First-principles data

wurtzite gallium nitride (P63mc, No. 186), complex formed by a Fe substitutional on Ga and a Ge substitutional on Ga (FeGa–GeGa), charge 0, spin 2, about C1 symmetry, nucleus: Ga with 4 N at 1.90 to 2.00 Å, 3.17 Å from the atom with the most spin / PBEsol on HSE06 geometries (remark: the sign means little, as η is near 1) / ⁶⁹Ga nuclear quadrupole coupling eQV_zz/h 16.7 MHz